First-principles data

MoAl<sub>12</sub> (space group Im-3)
functional: DFT (LDA)
average DOS within approximately ±0.4 eV of the Fermi level: 0.325 states/eV per atom

CsCl-type CoSi (space group Pm-3m), Nb substituting for Co, 25% Nb
functional: hybrid DFT (HSE06)
average DOS within approximately ±0.4 eV of the Fermi level: 0.353 states/eV per atom
spin polarization near E<sub>F</sub>: -17.67 %

Mg<sub>4</sub>HfAg<sub>5</sub> (space group P4/mmm), (101) face, 6.3 Å thick layer
functional: WC
average DOS within approximately ±0.2 eV of the Fermi level: 0.519 states/eV per atom

AgIn<sub>12</sub>Bi<sub>6</sub> (space group R-3), (10-11) face, 16.2 Å thick layer
functional: DFT (PBEsol)
WF: 3.9 eV

Ga<sub>2</sub>V<sub>2</sub>O<sub>7</sub> (space group C2/m), (010) face, 12.8 Å thick layer
functional: DFT (r2SCAN)
VBM depth below vacuum: 5.1 eV

Hg<sub>5</sub>ZnSeTe<sub>5</sub> (space group P1)
functional: DFT (r2SCAN)
lattice parameter a: 4.552 Å
lattice constant b: 9.098 Å
c: 10.16 Å

Ba<sub>4</sub>Au<sub>3</sub> (space group C2/m)
functional: DFT (r2SCAN)
heat of formation: -0.7 eV/atom

InPO<sub>4</sub> (indium phosphate) (space group I4<sub>1</sub>/amd), neutral phosphorus vacancy, 36-atom simulation cell
functional: r²SCAN+D3(BJ)-ATM
calculated largest E<sub>g</sub> near the Fermi energy: 1.372 eV
calculated E<sub>gap</sub> (HOMO-LUMO): 0.987 eV
measured: undoped InPO4 (orthorhombic, Cmcm): band gap = 4.5 eV

NiPtBi<sub>2</sub> (space group P-3m1), (11-20) face, 4.3 Å thick layer
functional: r²SCAN+rVV10
remark: doubtful
WF: 3.8 eV

ScNi<sub>2</sub>Si (space group P6<sub>3</sub>/mmc), neutral nickel antisite on the silicon site, pure-element reservoirs, 32-atom supercell
functional: PET-OMat-S (machine-learned potential)
E<sub>form</sub>: 1.8 eV

GaGeSe (space group R-3m)
functional: PET-OMat-S+D3(BJ) (machine-learned potential)
average volume per atom: 24 Å^3/atom

Na2InGaSe4 (space group I-4), (100) surface, 16.8 Å film
functional: HSEsol
VBM depth below vacuum: 6.1 eV